Task: estimate the HSE06 ΔSCF on r²SCAN geometries result for a Zn atom (neighbours O at 1.89, 2.00, 2.02 and 2.06 Å; nearest metal In at 2.98 Å; 3.1 Å from the defect) at an O vacancy (charge +2; the missing O was bonded to 2 In and 1 Ga; nearest metals In at 2.0 Å, Ga at 2.1 Å, In at 2.7 Å, Zn at 3.1 Å and Ga at 3.1 Å) in non-crystalline In–Ga–Zn oxide with [In]:[Ga]:[Zn] = 4:1:1 (remark: not checked against measurements; a learned potential made the glass; without the cell's charged background, about 0.2 eV higher per unit of positive charge).
Answer: Zn 2p core-level binding energy shift relative to the Zn average in the defect-free film 0.27 eV

Task: estimate the r²SCAN ΔSCF on HSE06 geometries result for a Zn atom (bonded to 4 O at 1.95 to 2.12 Å; 2.0 Å from the defect's centre; 1.5 Å into the amorphous InGaZn4O7 from the interface) at an O vacancy (charge 0; 0.6 Å into the amorphous InGaZn4O7 from the interface) in a stack of amorphous HfO2 on amorphous InGaZn4O7 (remark: atoms' shifts narrowly missed their lab check; one small model of the interface).
Answer: Zn 2p binding energy shift with respect to the same atom without the defect -0.10 eV

Q: What does r²SCAN ΔSCF give for a Zn atom (neighbours O at 1.97, 2.02 and 2.10 Å; H at 1.68 Å; nearest metal Ga at 3.01 Å; 1.68 Å from the defect) at interstitial H (charge -1; as H on metal; nearest metals Zn at 1.7 Å, Ga at 1.9 Å, Ga at 2.8 Å, In at 2.8 Å and Zn at 2.9 Å) in non-crystalline In–Ga–Zn oxide with [In]:[Ga]:[Zn] = 1:3:6 (remark: not checked against measurements; a learned potential made the glass; usually not the lowest form at this charge; without the cell's charged background, about 0.2 eV higher per unit of positive charge)?
A: The Zn 2p core-level binding energy shift relative to the Zn average in the defect-free film is 0.10 eV.

Q: What does HSE06 ΔSCF give for a Zn atom (bonded to 3 O at 1.81 to 1.94 Å; 2.4 Å from the defect's centre; 1.7 Å into the amorphous In3GaZn2O8 from the interface) at an O vacancy (charge +2; 0.1 Å into the amorphous HfO2 from the interface) in a stack of a-HfO2/a-In3GaZn2O8 stack (remark: atoms' shifts narrowly missed their lab check; one small model of the interface; includes a wider rearrangement of the stack; atoms move off their sites)?
A: The Zn 2p binding energy shift with respect to the same atom without the defect is 1.33 eV.